Calculated properties

HISS run on 4H-silicon carbide (space group P6_3mc, #186), N replacing C neighboring interstitial N (N_C–N_i), at the h site of C, total magnetic moment 1 μ_B for q = +1 and 0 μ_B for q = 0, metastable configuration for q = +1 (remark: such values missed their lab check) finished: luminescence band width at 0 K for capture of an electron by the defect with charge +1 = 0.52 eV
DD-r²SCAN run on cubic diamond (carbon), Nb substitutional (Nb_C), net spin moment: 1 μB for charge 0, 2 μB for charge -1 (remark: such values missed their lab check) finished: luminescence band width at 0 K for capture of an electron by the defect with charge 0 = 0.16 eV, emission bandwidth at 0 K for hole capture by a center of charge -1 = 0.14 eV
HISS run on monoclinic hafnium dioxide, W replacing Hf neighboring interstitial H (W_Hf–H_i), net spin moment: 1 μB for charge -2, 0 μB for charge -3 (remark: the host also self-traps holes; such values missed their lab check) finished: emission bandwidth at 0 K for hole capture by a center of charge -3 = 0.50 eV
r2SCAN meta-GGA run on monoclinic zirconium oxide (space group P2_1/c, #14), Tc replacing Zr (Tc_Zr), net spin moment: 2 μB for charge +1, 3 μB for charge 0 (remark: such values missed their lab check) finished: luminescence band width at 0 K for capture of an electron by the defect with charge +1 = 0.56 eV
HSE06 hybrid DFT run on β-gallia (space group C2/m, #12), S replacing O neighboring an O vacancy (S_O–V_O), O sites: CN = 3 to Ga, d_avg = 1.91 Å, and CN = 3 to Ga, d_avg = 1.91 Å, M = 0 μB (q = +2), 1 μB (q = +1), metastable at q = +2 (remark: one charge is never the lowest (negative U); one vibration describes it poorly; the host also self-traps holes; such values missed their lab check) finished: emission bandwidth at 0 K for hole capture by a center of charge +1 = 0.47 eV
r2SCAN meta-GGA run on α-aluminium oxide (space group R-3c, #167), Co replacing Al (Co_Al), net spin moment: 2 μB for charge 0, 3 μB for charge -1, metastable defect configuration for charge 0 (remark: a lower electronic state was found; such values missed their lab check) finished: luminescence band width at 0 K for capture of an electron by the defect with charge 0 = 0.73 eV, emission bandwidth at 0 K for hole capture by a center of charge -1 = 0.66 eV
HISS run on α-gallium(III) nitride, Al replacing Ga neighboring Li replacing Ga (Al_Ga–Li_Ga), net spin moment: 2 μB for charge 0, 1 μB for charge -1 (remark: such values missed their lab check) finished: luminescence band width at 0 K for capture of an electron by the defect with charge 0 = 0.48 eV